{"compound": "hafnon (hafnium(IV) silicate)", "system": "B_{Si}, charge 0, spin 1/2, about Cs symmetry, nucleus: Hf with 8 O at 2.12 to 2.31 Å, 4.42 Å from the atom with the most spin", "method": "HSE06", "remark": "the isotropic part lacks core polarization", "isotropic ¹⁷⁷Hf hyperfine coupling a [MHz]": -1.94, "axial ¹⁷⁷Hf hyperfine coupling b (A∥ = a + 2b) [MHz]": -0.06}
{"compound": "one F atom replacing one O atom in amorphous In-Zn oxide (In:Zn atomic ratio 1:3)", "system": "charge +1, as a fluoride ion, with F bonded to Zn at 2.04 Å, Zn at 2.11 Å, Zn at 2.30 Å, In at 2.41 Å", "method": "r²SCAN", "remark": "a learned potential made the glass", "highest harmonic wavenumber of the defect's atoms, with the host held [cm-1]": 298, "Bader charge of that F [e]": -0.80}